crystal  symmetry  functional  result
TaW2Mo5  P4/mmm, no. 123  PBEsol+DMFT  largest lasting moment of a d shell in the paramagnet 0.072 μB; largest instantaneous moment of a d shell 1.754 μB; mass enhancement of the quasiparticles 1.071
SrCuMn2F8  Cmmm, no. 65  MACE-MPA-0 (machine-learned potential)  volume 15 Å³/atom